Crystal	Space group	Theory	Density-of-states mass of the electrons [mₑ]	Density-of-states mass of the holes [mₑ]
Ca3PbCdS5	Cm	r2SCAN, without spin-orbit coupling, at 300 K	2.44	2.23